Simulation summary

diarsenic pentasulfide in Fdd2; r2SCAN meta-GGA; formation enthalpy -0.1 eV/atom; vs experiment: As2S5 (amorphous): formation enthalpy -34.76 kcal/mol (298 K)
Na2SrO2 (11-20) surface in P-3m1, film 9.4 angstroms in thickness; HISS+SOC; E_vac − E_CBM 1.2 eV
InGa2Sb3 (010) surface in Cmc2_1, film 11.4 angstroms in thickness; HSE06 hybrid DFT; E_vac − E_CBM 4.0 eV
ScNi5Ga7 in Imm2; r²SCAN+rVV10 (remark: doubtful: the average over energy may be far from the value at the Fermi level itself, and can even change the other way); density of states within about 0.4 eV of the Fermi energy 0.465 states/eV per atom
AgAlSSe in I2_12_12_1; HSE06 hybrid DFT; calculated largest E_g near the Fermi energy 2.688 eV; calculated energy separation between the highest filled and lowest empty states 2.688 eV
Rb4Hg2O (110) surface in C2/m, film 4.1 angstroms in thickness; HISS; density of states within about 0.2 eV of the Fermi energy 0.615 states/eV per atom
Sr2PbGe2 in Cmmm, (100) surface, 8.1 Å film; r²SCAN+rVV10; surface energy per unit area 0.9 J m-2
TaW2MoP4 in P-6m2, S substituting for P (next to 3 Ta and 3 W), 1 in 16; r²SCAN+SOC (remark: doubtful: it includes the strain energy of another functional's geometry); ΔE_sub 0.5 eV